* Ru(0001) on PbO(001) (litharge structure): r²SCAN+rVV10 interface spacing 2.59 Å
* Pb(111) coating on SnO2(110) (rutile type): r²SCAN+rVV10 interface spacing 1.86 Å
* Cu(001) on HfO2(100) (polar orthorhombic hafnia structure): r²SCAN+rVV10 interface spacing 1.75 Å
* Co(0001) on SiC(11−20) (4H structure): r²SCAN+rVV10 interface spacing 1.80 Å
* Sn(100) coating on LiGaO2(100) (β-NaFeO2 type): r²SCAN+rVV10 interface spacing 2.36 Å
* Zn(0001) coating on AlF3(01−12) (rhombohedral trifluoride type): r²SCAN+rVV10 interface spacing 2.54 Å
* CuPd(110) coating on PbF2(111) (fluorite type): r²SCAN+rVV10 interface spacing 2.06 Å
* Ga(010) coating on Si3N4(10−10) (α-silicon nitride structure): r²SCAN+rVV10 interface spacing 2.10 Å
* Pd(111) coating on ScB2(10−11) (aluminium diboride type): r²SCAN+rVV10 interface spacing 1.87 Å
* Na(110) coating on ThO2(111) (fluorite type): r²SCAN+rVV10 interface spacing 2.48 Å
* Ir(111) coating on ZrO2(210) (polar orthorhombic hafnia structure): r²SCAN+rVV10 interface spacing 2.14 Å
* Cr(110) coating on GaPO4(01−12) (berlinite type): r²SCAN+rVV10 interface spacing 1.28 Å